Calculated properties

At the DFT (r2SCAN) level, cleavage along the (110) plane of zirconium trialuminide (space group #139) (D0_23, cut dividing a single atomic plane's atoms between the two fracture surfaces, both Al-terminated) shows a longitudinal stiffness coefficient C_nnnn along the plane normal n of 259 GPa.